First-principles data

formula & case & functional & remark & energy barrier to migrate 10 Å from the most stable site [eV] \\
\hline
La interstitial in a-HfO2 & charge state q = +3, arithmetic mean over cells & r²SCAN+rVV10 on r²SCAN geometries & not checked against measurements; a learned potential made the glass; a lower path may be missing & 5.96 \\
Ag interstitial in a-Al3O3N & charge state q = +1, arithmetic mean over cells & DD-PBE0 on r²SCAN geometries & not checked against measurements; a learned potential made the glass; a lower path may be missing & 2.47 \\
Ca interstitial in a-Si2N2O & charge state q = 0, arithmetic mean over cells & HSE06 on r²SCAN geometries & not checked against measurements; a learned potential made the glass; the guest binds to a flaw of the glass in some cells; a lower path may be missing; the glass settles at the lowest site, which raises the barrier & 3.60 \\
interstitial W atom in porous organosilicate glass (SiCOH) with two methyls per three Si atoms & charge state q = +1, arithmetic mean over cells & r²SCAN+rVV10 on r²SCAN geometries & not checked against measurements; the glass is a bond-switching model; a saddle is unconfirmed; an electronic state is unsure; a lower path may be missing & 2.52 \\
Al interstitial in a-Hf2Si2O5N2 & charge state q = +1, arithmetic mean over cells & HSE06 on r²SCAN geometries & not checked against measurements; a learned potential made the glass; a lower path may be missing; charge or spin leaves the guest in some cells & 3.72 \\
Mg interstitial in a-ZrO2 & charge state q = +2, arithmetic mean over cells & r2SCAN & not checked against measurements; a learned potential made the glass & 3.18 \\
Co interstitial in a-As2Se3 & charge state q = 0, arithmetic mean over cells & HSE06 on r²SCAN geometries & not checked against measurements; a learned potential made the glass; an electronic state is unsure; the guest binds to a flaw of the glass in some cells; a lower path may be missing & 1.50 \\
an extra Li atom in amorphous HfSiO4 & charge +1, mean over cells & HSE06 on r²SCAN geometries & not checked against measurements; a learned potential made the glass & 0.99 \\